With HSE06 ΔSCF on r2SCAN+rVV10 geometries, we obtain for an N atom (in C6H15HfN2; bonded to 2 C and Hf) of the adsorbed product of the step O-Hf(NEtMe)3* → O-Hf(NEtMe)(NMeCHMe)* + HNEtMe (earlier: Hf(NEtMe)4 binds at O-H and loses NEtMe as HNEtMe) on α-cristobalite SiO2(101) with 4.9 single silanols per nm² (coverage 0.61 per nm²) (remark: not checked against measurements; the product may have lower forms) a binding-energy offset of the N 1s photoemission line from that of N bonded to one Hf and 2 C in Hf(NMeEt)4 gas of -0.27 eV.